Ir9(NH3)2(AsS)9 in P21 was studied in DFT-HSE06, where its calculated energy band gap equals 1.6 eV.

LiCu15InB15S32 in P1 was studied in B3LYP, where its calculated energy band gap equals 3.5 eV.

Sc2Zr2Tl2C3 in R-3m (spin-restricted) was studied in DFT-r2SCAN, where its formation energy equals -0.7 eV per atom.

Ba2(PO4)I in I4/mcm was studied in r2SCAN+rVV10, where its total magnetic moment per atom equals 0.0 μB/atom.